DFT results

## monoclinic ZrO2, (Sc_Zr + C_O) complex, charge 0, spin 1/2, on the O site with 3 Zr at a mean 2.09 Å, about C1 symmetry, nucleus: Zr with 6 O at 2.11 to 2.29 Å and 1 C at 2.22 Å, 2.22 Å from the atom with the most spin
hybrid DFT (HSE06) results
remark: this charge is never the stable one
atomic f spin population ρf (PAW sphere): 0.001 electrons